DFT-r2SCAN predicts that a nanosheet of PdPtS2Se2 (remark: doubtful) has an ionization potential of 5.91 eV.
AM05 gives cubic SrTiO3 in Pm-3m (-1.5% uniaxial strain along [001], other dimensions held) a strain-induced change in total energy of 2.994 meV per atom and an applied uniaxial stress (σ > 0 for tension) of -5.540 GPa.